Calculated properties

Compound  Case  Method  Remark  Result
SiBCN (amorphous, 8 at% H, model formula Si28B24N54C8H10)  reaction Si-N + HBr → Si-Br + H-N of one molecule with one Si-N bond, at one 1.66 Å bond picked as typical, with the attacked Si bonded to 3 N and 1 C, and the leaving N to 1 B and 1 Si at an angle of 144° to the bond  r2SCAN on r2SCAN+rVV10 geometries  the same calculation in r2SCAN+rVV10 missed its lab check on reaction energies; the glass is a bond-switching model; other bonds change too; this glass's gap and easiest reactions may be those of defects; the molecule splits at another bond first; the attacked bond doesn't fully break  reaction energy ΔE referenced to the isolated molecule and the bare glass, negative if favorable 2.98 eV
Si(110) surface with its remaining dangling bonds terminated by H  reaction BCl3(g) → BCl2* + Cl* (dissociative adsorption) at two top atoms that face each other across a trough (bare Si and bare Si), 1.25 nm² slab cell  rev-vdW-DF2//r2SCAN+rVV10  not checked against measurements  ΔE_rxn from the separated reactants to the product -2.31 eV
HfO2(-111) (monoclinic, chlorinated surface, 9.2 Cl/nm²)  ligand transfer Cl* + HI → I* + HCl, which hands I to a top Hf atom (originally bonded to 4 O and 3 Cl), lateral cell area of 1.31 nm²  ωB97M-V//r2SCAN+rVV10  not checked against measurements; a far lower form of the product probably exists; includes the strain of a crowded layer; the product has a lower form  energy of reaction between the separated reactants and the separated products 1.79 eV; E_des of the gaseous product 0.67 eV
splitting of surface-bound HCOOH into surface-bound COOH and H on the iridium (111) surface already carrying 1.2 ethylcyclopentadienyl ligands per square nanometer  simulation cell of 1.61 nm² in the surface plane  optB88-vdW//rev-vdW-DF2  not checked against measurements  reaction energy at infinite separation of the adsorbed species -0.63 eV